Crystal; Symmetry; Theory; Electron work function [eV]
cubic TiRu2Ge(3 1 1); No. 225; r2SCAN; 3.62